Calculated properties

At the HSE06 level, monoclinic O₁₃Ti₅W [C2] shows a calculated bandgap energy of 3.53 eV.

According to r²SCAN, triclinic Ba₂F₃₄Mg₁₁Sb₂Tl₂ [P1̄] has an electronic part of the relative permittivity at the r²SCAN level of 2.35.

According to r²SCAN, rhombohedral CoFe₃Pa₂ [R3̄m] has a mean interband contribution to Im ε between 800 and 2500 nm of 57.8, a spectrally averaged (700–1350 nm) volume-normalised absorption of a small nanosphere in water of 3.0 μm² per μm³ and a spectrally averaged (400–700 nm) volume-normalised absorption of a small nanosphere in water of 8.3 μm² per μm³.

At the r²SCAN level, tetragonal Ge₄SiTi₁₁ [I422] (remark: the magnetic order is undecided) shows a highest magnetic moment on any atom of 0.43 Bohr magnetons, a magnetization of 0.00 T, a magnitude of the spin polarisation of the Fermi-level density of states of 0.00 % and an energy by which FM order is favored over the best competing order of -1 meV per magnetic atom.